Computed values

Formula & Space group & Case & Method & Remark & Result \\
\hline
CuPdSc2 & Fm-3m & - & vdW-DF3-opt1 & - & single-crystal elastic constant C44 48.29 GPa; Poisson's ratio ν_H in the Hill approximation 0.341; polycrystalline longitudinal elastic wave velocity v_l 5.115 km s⁻¹; isotropic aggregate V_S 2.513 km s⁻¹; Debye temperature from elastic constants 326.7 K \\
HfFr2H6 & P-3m1 & - & SG4 & - & mean atomic volume 19.3 Å3/atom \\
C4H9N5 & C2/c & -0.5% biaxial strain in the (001) plane & r2SCAN+D3(BJ) & - & theoretical band-gap energy 5.62 eV \\
Ga2Rh2ZrHfMg2 & P-4m2 & - & DFT (r2SCAN) & - & electronic DOS in a window of about ±0.2 eV centered on the Fermi energy 0.501 states/eV per atom \\
Mn3Na2Cl8 & R-3m & parallel spins & optB86b-vdW+U & - & net spin moment 1.15 Bohr magnetons per atom \\
Zn2CdMgO4 & R3m & biaxially strained by +1% in the (11-20) plane & SCAN & - & theoretical band-gap energy 0.68 eV \\
In8CuAuNi2 & P422 & - & optPBE-vdW & - & electronic DOS in a window of about ±0.4 eV centered on the Fermi energy 0.466 states/eV per atom \\
Fe2PtAl3 & P4/mmm & - & PET-OMat-S (machine-learned potential) & without LO-TO splitting & highest Γ-point phonon frequency 354 cm^-1 \\
Ni2CuIn & Pmmn & - & PET-OMat-S (machine-learned potential) & without LO-TO splitting & highest Γ-point phonon frequency 242 cm^-1 \\
CaIrIn2 & Cmcm & on the lattice of SrIrIn2 & DFT (LDA) & - & electronic DOS in a window of about ±0.2 eV centered on the Fermi energy 0.561 states/eV per atom \\
TiW2CrN2 & P4mm & - & MACE-MPA-0 (machine-learned potential) & - & single-crystal elastic constant C44 96.76 GPa; Poisson's ratio ν_H in the Hill approximation 0.330; polycrystalline longitudinal elastic wave velocity v_l 5.898 km s⁻¹; isotropic aggregate V_S 2.970 km s⁻¹; Debye temperature from elastic constants 442.8 K \\
Zn2Hg4Se5Te & P3m1 & - & B3LYP & doubtful: the k-mesh, or the interpolation on it, may be too coarse & theoretical band-gap energy 0.47 eV \\
Zr3GeP & P-1 & - & hybrid DFT (HSE06) & - & electronic DOS in a window of about ±0.4 eV centered on the Fermi energy 0.443 states/eV per atom \\
ordered Ge0.875Si0.125 & P-4m2 & uniaxial strain ε = +2% along [100] & GFN1-xTB (tight binding) & without LO-TO splitting & highest Γ-point phonon frequency 310 cm^-1 \\
Nb2CaO5 & Pmmn & - & BEEF-vdW & doubtful: it includes the strain energy of another functional's geometry & ΔE_f -2.69 eV atom⁻¹ \\
GaAgClBr3 & P1 & - & PBEsol+D3 & - & electron effective mass 0.40 m_e \\
rubidium nickel fluoride & Pm-3m & constrained to the KNiF3 lattice & DFT-PBEsol & - & largest local spin magnetic moment μ_spin 1.534 μB \\
C2H4Sb4 & P21/c & +2% biaxial strain in the (010) plane & optB88-vdW & - & electronic DOS in a window of about ±0.4 eV centered on the Fermi energy 0.153 states/eV per atom \\
C7H6ClNO2 & P-1 & - & optB86b-vdW & - & theoretical direct gap E_g,dir 3.541 eV \\
NiAlMo8W2 & P-1 & - & PET-OMat-S (machine-learned potential) & - & ΔE_f 0.03 eV atom⁻¹ \\
Fr3RbBrCl3 & Amm2 & on the lattice of Fr3KBrCl3 & hybrid DFT (HSE06) & - & strong optical absorption onset E_onset at 10 μm⁻¹ 6.510 eV; optical reflectance for 589 nm light 5.317 %; index of refraction at 589 nm 1.599; k at 589 nm 0.000; index of refraction at 193 nm 1.909; k at 193 nm 0.136 \\
CuBa2O2F & R-3m & - & HSE06+BSE & - & electron–hole binding energy of the lowest direct excitonic state 1.389 eV; lowest optically allowed excitonic transition energy 2.791 eV; refractive index n at 589 nm with electron-hole interaction 1.989 \\
CoCa3O & Pm-3m & ↑↑↓ spin order & DFT (r2SCAN) & - & net spin moment 0.07 Bohr magnetons per atom \\
Al4CuScGe2 & R-3m & - & hybrid DFT (HSE06) & - & theoretical band-gap energy 0.00 eV \\
titanium orthosilicate & Cmmm & constrained to the GeSiO4 lattice & DFT-PBEsol & without LO-TO splitting & highest Γ-point phonon frequency 921 cm^-1 \\
Sn7Ge5 & Cm & - & DFT (r2SCAN) & - & electronic DOS in a window of about ±0.4 eV centered on the Fermi energy 0.370 states/eV per atom \\
In6AlN7 & I4/mmm & - & DFT (r2SCAN) & - & mean atomic volume 12.1 Å3/atom \\
NiIr8 & I4/mmm & - & HSEsol+SOC & - & theoretical band-gap energy 0.00 eV \\
Na6BaP & R-3m & - & DFT-PBEsol & - & ΔE_f -0.04 eV atom⁻¹ \\
PdFr2F6 & Fm-3m & - & PET-MAD-S 1.6 (machine-learned potential) & - & mean atomic volume 20.3 Å3/atom \\
MgSnPb3Te5 & R3m & - & MACE-MPA-0 (machine-learned potential) & - & VRH shear modulus G 20.31 GPa; E_Hill 51.96 GPa; single-crystal elastic constant C11 62.36 GPa; single-crystal elastic constant C12 23.51 GPa; single-crystal elastic constant C13 30.11 GPa; single-crystal elastic constant C33 60.58 GPa \\
As4SO7 & P-1 & - & rev-vdW-DF2 & - & theoretical band-gap energy 2.39 eV \\